Calculated properties

When Nb diffusion by exchange with a vacancy in hafnium (P6₃/mmc) (Hf-site substitutional–vacancy pair, vacancy also on the Hf site) is calculated with RPBE on r²SCAN geometries (remark: the same calculation in r2SCAN missed its lab check on differences between solutes), the activation energy of diffusion with equilibrium vacancies is 2.91 eV and the activation energy of diffusion at a fixed vacancy concentration is 0.67 eV.

We ran LAK on r²SCAN geometries on an O atom (bonded to 1 In and 2 Ga; to 2 In and 2 Ga without the defect; 2.60 Å from the defect) at an O vacancy holding two H (charge 0; as two H on metals; the missing O was bonded to 1 In, 1 Ga and 1 Zn; nearest metals Ga at 1.8 Å, Zn at 1.9 Å, In at 2.2 Å, Ga at 3.2 Å and Ga at 3.5 Å) in amorphous oxide with a metal composition of In:Ga:Zn = 3:2:1 (remark: such values missed their lab check; a learned potential made the glass) and found that its ¹⁷O quadrupole coupling C_Q (eQV_zz/h) is 4.10 MHz.

We ran DD-r²SCAN on a pair made of a N-for-O substitution and a Ga-for-Al substitution (N_O–Ga_Al) in theta-alumina (lowest formation energy configuration for each q) (remark: not checked against measurements) and found that its relaxation volume in charge state +1 with the Fermi level at the valence band maximum is 6.0 Å^3, its relaxation volume in charge state +1 with the Fermi level at the conduction band minimum is 13.2 Å^3, its change in formation energy per unit tensile biaxial strain in the (001) plane for charge state +1 with the Fermi level at the valence band maximum is -276 meV/% and its dE^f/dε under [100] uniaxial tension, charge state +1, E_F = E_V is -153 meV/%.

We ran rev-vdW-DF2 on SiH₃Cl on Cp-covered NiSi(111) (mixed Ni/Si termination, initially 1.9 Cp ligands per nm²) (in-plane cell area 1.54 nm²) (remark: an adsorbed state may be short-lived) and found that its sum of net atomic Bader charges over the adsorbate is -0.21 e and its change in work function due to adsorption is 0.38 eV.

We ran r2SCAN meta-GGA on cobalt interstitial in amorphous ZrSiO₄ (net charge 0, mean of the cells) (remark: not checked against measurements; a learned potential made the glass; charge or spin leaves the guest in some cells) and found that its migration energy barrier to a distance of 10 Å, referenced to the lowest site is 1.56 eV.

We ran RPBE on a normal Si–O bond near the SiO₂/SiC interface on the polar faces of the 4H polytype, in interface model 3 (0.2 Å into the amorphous SiO2 from interface 1, the Si face, (0001), of 4H-SiC against SiO2, total charge 0, reaction: Si-O + H2O → Si-OH + H-O) (remark: one path at one site in one model; not checked against measurements) and found that its IS energy referenced to the separated reactants, neutral site and gas-phase H₂O is 0.43 eV and its final-state energy, E_FS, with the bare neutral site and H₂O in the gas phase as the energy zero is 0.10 eV.

When Ir on Zr's site in monoclinic ZrO2 (P21/c) (charge 0, spin 1/2, about C1 symmetry, nucleus: O with 1 Ir at 2.07 Å and 3 Zr at 2.19 to 2.32 Å, 2.07 Å from the atom with the most spin) is calculated with HSE06 hybrid DFT, the p-orbital spin population in the atom's PAW sphere is 0.032 electrons.

When the reaction Ni(EtCp)2* → Ni(cyclo[C(CHCH3)CHCHCHCH])(EtCp)* + H* on Al/Ni-terminated NiAl(110) precovered with 1.8 CH3CH(CH2)CH3 per nm² (in-plane cell area 1.64 nm²) is calculated with harmonic transition-state theory on RPBE//rev-vdW-DF2 (remark: may be too fast, as any rise to the separated fragments isn't counted; the reactant is unbound in this method, so this means little), the log10 of the forward rate constant in s⁻¹ at 200 °C is 5.0, the log10 of the forward rate constant in s⁻¹ at 300 °C is 6.4 and the log10 of the forward rate constant in s⁻¹ at 400 °C is 7.4.

When the etch step (*Ge)(*GeH)GeF2 + HF(g) + HF(g) → (*GeH)GeF3 + *GeH + HF(g) (HF breaking the Ge-Ge back bond, with a second HF as the proton's relay; once the site has reacted with 1 HF) on Ge(110) with a monolayer of H (one on each outermost Ge atom) (simulation cell of 1.36 nm²) is calculated with r²SCAN+rVV10 (remark: this method missed its lab check on barriers; a higher saddle may lie on the way; the relay never takes the proton), the activation energy from the adsorbed state is 1.67 eV, the transition-state energy relative to the separated reactants is 0.72 eV and the activation energy E_a of the reverse reaction from an intermediate is 1.68 eV.

We ran LAK ΔSCF on r²SCAN geometries on a Zn atom (neighbours O at 1.85, 1.93 and 2.28 Å; H at 1.64 Å; nearest metal Zn at 2.63 Å; 1.64 Å from the defect) at an O vacancy holding one H (charge -1; as H on metal; the missing O was bonded to 1 In, 1 Ga and 2 Zn; nearest metals Zn at 1.8 Å, Zn at 1.9 Å, Ga at 2.1 Å, In at 2.4 Å and In at 3.4 Å) in amorphous oxide with a metal composition of In:Ga:Zn = 2:3:1 (remark: not checked against measurements; a learned potential made the glass; metals trap two of the electrons, and in HSE06 such forms are almost never as stable as charge +1; without the cell's charged background, about 0.2 eV higher per unit of positive charge) and found that its Zn 2p BE shift vs. mean Zn BE of the defect-free film is 0.23 eV.

When P on Ge's site with added H near the interface of pseudomorphic Si0.5Ge0.5 on Si(001) (depth in Si₀.₅Ge₀.₅ = 3.5 Å, relative to interface 1) is calculated with TASK (remark: one site in one model; shallow levels aren't counted; the passivant doesn't stay bonded at the defect), the stable charge from the valence band maximum to the conduction band minimum of Si₀.₅Ge₀.₅ is 0.00 e.

We ran LAK on r²SCAN geometries on a Zn atom (bonded to 3 O; to 4 O without the defect; 2.28 Å from the defect) at an O vacancy holding two H (charge 0; as two H on metals; the missing O was bonded to 4 Zn; nearest metals Zn at 1.6 Å, Zn at 1.8 Å, Zn at 2.3 Å, Zn at 2.6 Å and Zn at 3.4 Å) in amorphous Ga-Zn oxide (Ga:Zn = 1:2) (remark: such values missed their lab check; a learned potential made the glass) and found that its ⁶⁷Zn C_Q is 46.2 MHz.

When a pair made of a Zr-for-Si substitution and a Sn-for-Si substitution (Zr_Si–Sn_Si) in low quartz (silica) (charge +1, spin 1/2, about C1 symmetry, nucleus: Sn with 4 O at 1.90 to 2.01 Å, part of the defect, 2.01 Å from the atom with the most spin) is calculated with HSE06 hybrid DFT, the Voronoi spin population of the atom is -0.008 electrons, the s-orbital spin population in the atom's PAW sphere is -0.009 electrons, the p-orbital spin population in the atom's PAW sphere is -0.014 electrons, the d-orbital spin population in the atom's PAW sphere is 0.008 electrons and the f-orbital spin population in the atom's PAW sphere is 0.004 electrons.

When P at the coincidence interface of Ru(0001) with Ti(0001) (one solute atom per 1.01 nm², matched at 16:13 surface cells, rotated by 13.9°, Ti strained by 2.2% and 2.2%) is calculated with r2SCAN meta-GGA (remark: not checked against measurements; an idealized interface, with no sites tried inside the Ti; a lower structure may exist; the conductor would break within itself first), the energy of segregation to the free titanium fracture surface from substitutional solution in bulk ruthenium (negative when exothermic) is -2.55 eV.

We ran optB88-vdW//rev-vdW-DF2 on RhCl(CO)₂(ads) on (Al,Rh)-terminated RhAl(110) with CH₃CH(CH₂)CH₃(ads) already present at 3.0 nm⁻² (in-plane cell area 1.01 nm²) (remark: the same calculation in rev-vdW-DF2 missed its lab check on clean surfaces) and found that its adsorption energy E_ads (negative = bound) is -3.16 eV.

When the aqueous-phase reaction between Si(NH₂)₃(SiH₃) and H₂O₂ forming Si(NH₂)₃(OSiH₃) and H₂O (un-ionized molecules at 1 M in pure water, without explicit solvation) is calculated with r²SCAN-D4/SMD//B3LYP-D4 (remark: checked against only a few measurements), the free energy of reaction ΔG_r (T = 25 °C) is -536.2 kJ mol⁻¹.

When a Br-for-Sb substitution (Br_Sb) in ordered Ga₀.₅Al₀.₅Sb (P-4m2) (ordered alloy) is calculated with r²SCAN+rVV10, the net atomic charge of Br from Bader analysis, defect charge state +2 is -0.82 e, the net atomic charge of Br from Bader analysis, defect charge state +1 is -0.84 e and the net atomic charge of Br from Bader analysis, defect charge state 0 is -0.89 e.

When a pair made of a S-for-O substitution and a S-for-O substitution (S_O–S_O) in m-hafnium oxide (charge -1, spin 1/2, on the O site with 3 Hf at a mean 2.08 Å and the O site with 3 Hf at a mean 2.08 Å, about C1 symmetry, nucleus: S with 4 Hf at 2.43 to 2.89 Å and 4 O at 2.65 to 2.74 Å, part of the defect, 2.45 Å from the atom with the most spin) is calculated with r²SCAN on HSE06 geometries (remark: the sign means little, as η is near 1), the ³³S nuclear quadrupole coupling constant is 8.03 MHz.

When an Al atom (bonded to 5 O at 1.90 to 1.97 Å and 1 F at 1.91 Å; bonded to the added F; 4.0 Å into the amorphous Al2O3 from the electrode's outer plane) at F on O's site (2.1 Å into the amorphous Al2O3 from the electrode's outer plane) in a stack of amorphous Al2O3 between TaN(001) electrodes with 4.8 more O per nm² is calculated with r²SCAN ΔSCF (remark: atoms' shifts narrowly missed their lab check; one small model of the interface; the stack has a lower, rebuilt form; the shift's zero is unsure by a few tenths of an eV; the frozen core made Al's shifts 12% off in test molecules), the Al 2p core-level shift relative to the mean binding energy 3 to 5.5 Å from the metal in defect-free amorphous Al₂O₃ is 0.72 eV.

When a •Si≡SiO2 dangling-bond center close to the interface between SiO₂ and (110)-oriented Si₀.₇₅Ge₀.₂₅ biaxially strained to Si (1.4 Å into the amorphous SiO2 from interface 1, total charge 0, reaction: Si-H + NH3 → Si-NH2 + H2) is calculated with HISS (remark: one path at one site in one model; an end point may not be fully relaxed; more than one step, with one saddle converged; not checked against measurements), the energy of the transition state with respect to a lone neutral passivated site and a free NH₃ molecule is 1.29 eV.

We ran r²SCAN+rVV10 + transition-state theory with a kT/h prefactor on a regular Sn-O bond near the interface of amorphous SiO2 on rutile SnO2(101) (0.8 Å into the rutile SnO2 from interface 1, total charge 0, reaction: Sn-O + H2 → Sn-H + H-O) (remark: one path at one site in one model; the bonds that change differ from those named; not checked against measurements) and found that its lg(k_f/s⁻¹), ZPE-corrected, at 125 °C is 5.3, its lg(k_f/s⁻¹), ZPE-corrected, at 400 °C is 8.7, its base-10 logarithm of the reverse rate constant (s⁻¹) including zero-point energy at 125 °C is -5.1 and its base-10 logarithm of the reverse rate constant (s⁻¹) including zero-point energy at 400 °C is 2.5.

We ran PBEsol on rescaled r²SCAN geometries (VASP) on Sc on B's site at the coherent twin boundary on (111) in BP (F-43m) (a rotation twin, charge 0) (remark: not checked against measurements; a lower structure may be missing) and found that its E_seg at the site nearest the fault plane, negative for binding is 0.108 eV and its ΔE_seg (most favorable site near the fault, negative = segregation favored) is -0.109 eV.

We ran HSE06 hybrid DFT on a pair made of a Mg-for-Si substitution and a Ga-for-Si substitution (Mg_Si–Ga_Si) in 4H-silicon carbide (P6₃mc) (4H phase, S = 3/2 center at the Si h site and Si k site, net charge 0 e, local symmetry close to Cs) and found that its total spin population on the C atoms is 2.76 electrons, its total spin population on the Ga atoms is 0.01 electrons, its total spin population on the Mg atoms is 0.15 electrons and its total spin population on the Si atoms is 0.08 electrons.

We ran PBEsol ΔSCF on r²SCAN+rVV10 geometries on a Cl atom (in ClH2Si; bonded to Si, and to La of the surface) of reacted SiH2Cl2 (split into ClH2Si (on La and O) and Cl (on La)) on clean h-La₂O₃(0001) surface (surface concentration Γ = 0.83 nm⁻²) (remark: not checked against measurements; other products may be lower; a little less sure, as it converged slowly) and found that its Cl 2p3/2 binding energy shift relative to Cl bonded to Si in gas-phase SiH₂Cl₂ is -2.14 eV.

We ran DD-r²SCAN on a Te-for-O substitution (Te_O) in bixbyite indium oxide (net magnetization 0 μB (q = +6), 1 μB (q = +5), metastable geometry for q = +6) (remark: it has rearranged away from the named sites; a lower state was found; one charge is never the lowest (negative U); an unsure charge correction; one vibration describes it poorly; from an extrapolated curve; such values missed their lab check) and found that its Huang–Rhys factor for lattice relaxation after the charge-state change +6 → +5, evaluated in charge state +5 is 82.

We ran harmonic transition-state theory on optB88-vdW//rev-vdW-DF2 on the reaction Mo(Cp)* → Mo* + (Cp)* on Mo/Si-terminated tetragonal MoSi2(110) (remark: the same calculation in rev-vdW-DF2 missed its lab check on barriers; DFT didn't follow the whole path) and found that its log10 of the forward rate constant in s⁻¹ at 200 °C is -10.6, its log10 of the forward rate constant in s⁻¹ at 300 °C is -6.7, its log10 of the forward rate constant in s⁻¹ at 400 °C is -4.0 and its common logarithm of the rate constant of the back reaction in s⁻¹ per site, at 300 °C and unit coverages is 10.2.

When an O atom (neighbours Ga at 1.88 Å (which has 4 O), In at 2.07 Å (5 O), In at 2.12 Å (5 O); 2.76 Å from the defect) at an O vacancy with one H 4.1 Å away (charge +1; as H on metal; the missing O was bonded to 2 Ga and 1 Zn; the metals nearest to the vacant site are Zn at 2.0 Å, Ga at 2.5 Å, Ga at 3.3 Å, In at 3.6 Å and In at 3.7 Å) in low-density non-crystalline InGaZnO₄ (mass density 4.75 g/cm³) is calculated with LAK ΔSCF on r²SCAN geometries (remark: not checked against measurements; a learned potential made the glass; includes a lasting rearrangement of the glass; without the cell's charged background, about 0.2 eV higher per unit of positive charge), the O 1s BE shift vs. mean O BE of the defect-free film is 0.12 eV.

We ran GGA-PBEsol on a single Mo adatom at a type-A step edge (square microfacet) of Pt(111) (remark: the adatom is metastable, as it's lower once it enters or rearranges the surface; functionals disagree on its spin) and found that its closest Pt contact distance at the base of the step is 2.45 Å, its net Bader charge at the bottom of the step is 1.07 e and its Hirshfeld spin moment, absolute value, at the step's foot is 0.00 Bohr magnetons.

We ran binary-encounter-Bethe (BEB) theory on G0W0 levels//ωB97X-D3(BJ) on gaseous TaBr4 (name: tantalum tetrabromide) (remark: not checked against measurements) and found that its 8 eV total electron ionisation (EI) cross-section is 0.102 Å², its 10 eV total electron ionisation (EI) cross-section is 0.362 Å², its 12 eV total electron ionisation (EI) cross-section is 1.11 Å², its 15 eV total electron ionisation (EI) cross-section is 5.02 Å², its 20 eV total electron ionisation (EI) cross-section is 10.8 Å² and its 30 eV total electron ionisation (EI) cross-section is 17.3 Å².

We ran binary-encounter-Bethe (BEB) theory on G0W0 levels//ωB97X-D3(BJ) on gaseous Zn(EtCp) (name: (ethylcyclopentadienyl)zinc) (remark: not checked against measurements) and found that its rate coefficient for ionization by electron impact (Maxwell–Boltzmann distribution, k_BT_e = 2 eV) is 1.1e-15 m³/s, its rate coefficient for ionization by electron impact (Maxwell–Boltzmann distribution, k_BT_e = 3 eV) is 6.6e-15 m³/s, its rate coefficient for ionization by electron impact (Maxwell–Boltzmann distribution, k_BT_e = 5 eV) is 3.4e-14 m³/s and its rate coefficient for ionization by electron impact (Maxwell–Boltzmann distribution, k_BT_e = 10 eV) is 1.6e-13 m³/s.

When a surface Cu atom (bonded to 9 Cu, and to N of the adsorbate; 0.1 Å above the adsorbate-free surface's top heavy atom) beside intact adsorbed SiH3(NEt2) on clean Cu(111) (surface concentration Γ = 1.14 nm⁻²) is calculated with r²SCAN on r²SCAN+rVV10 geometries, the ground-state Bader charge of Cu is 0.13 e and the net Bader charge of the core-ionized copper atom, core-hole charge included is 0.63 e.

When the second intermediate in the aqueous cleavage of the Si-Ge bond of Si(GeH3)(OH)2-GeH3 (a cluster model of SiGe) by HF with HCl (3 further explicit waters, etchant at 1 mol/L, its parts already together, associative path; at this point: adduct) is calculated with B3LYP-D4/C-PCM, the silicon–germanium separation along the bond to the leaving group is 2.522 Å, the Si-F bond length (entering group) is 1.759 Å and the angle between the newly bound group and the leaving group at the reaction center is 180 °.